Computed values

Crystal; Symmetry; Theory; ΔEf [eV atom⁻¹]
tetragonal Mn4YC3; P4/mmm, #123; r²SCAN; -0.03